Calculated properties

With hybrid DFT (HSE06), we obtain for Ba3CaRu2O9(01-11) surface (P-3m1) (terminated by Ba2O (out of Ba3O), with O beneath, from the bulk band edges) an IP of 4.00 eV.
With r²SCAN with HSE06 band edges, we obtain for S vacancy in Ag4CdSi2S7 (Cc) (site 4a at 0.43 0.28 0.94) (remark: further charges may be stable) a no-phonon line energy for hole trapping by the defect in charge state -1 of 1.89 eV, a structural relaxation energy after a defect of charge -1 captures a hole of 0.36 eV, an average phonon energy for hole capture in charge state -1 of 26 meV, a classical hole capture barrier from the configuration coordinate diagram (initial charge -1) of 1.63 eV, a free-to-bound emission peak (radiative hole capture, initial q = -1) of 1.53 eV and a photoluminescence linewidth at 300 K for recombination of a valence-band hole with the defect in charge state -1 of 0.33 eV.
With r²SCAN with HSE06 band edges, we obtain for S on the P site in RhSbP (P21/c) (growth conditions giving the lowest defect formation energy) (remark: further charges may be stable) a defect formation energy with EF halfway between the VBM and CBM of 0.56 eV.
With r²SCAN with HSE06 band edges, we obtain for F on the Se site in CuBSe2 (Pna21) (Wyckoff site 4a, (x, y, z) = (0.11, 0.14, 0.61), atomic chemical potentials minimizing the defect formation energy) a formation energy at the VBM for charge state +1 of 1.22 eV, a formation energy at the VBM for charge state 0 of 2.60 eV, a formation energy at the VBM for charge state -1 of 3.49 eV, a formation energy at the VBM for charge state -2 of 5.55 eV and a formation energy at the VBM for charge state -3 of 8.26 eV.
Calculations on a S monovacancy in SrBiS2F (P4/nmm) (2c position, (x, y, z) = (0.25, 0.25, 0.81), growth chemical potentials minimizing the defect's E_form) with r²SCAN+rVV10 with HSE06 band edges (remark: further charges may be stable; By its imaginary polar vibration the perfect crystal would distort at 0 K, and these numbers are for the undistorted form) yield a defect formation energy with EF halfway between the VBM and CBM of 0.10 eV.
Calculations on a neutral O monovacancy in LuVO3 perovskite (8d (0.19, 0.56, 0.69), O-rich chemical potentials) with r²SCAN+U yield a total moment difference (final − initial) of 2 μ_B.
With DFT (r2SCAN), we obtain for C15 YbIr2(311) surface (Ir-terminated, with Yb beneath) a vacuum work function of 4.12 eV.
Calculations on a (210)-oriented surface of clausthalite (PbSe) (PbSe-terminated, with PbSe beneath) with r²SCAN+rVV10 yield a surface energy γ of 0.45 J/m^2.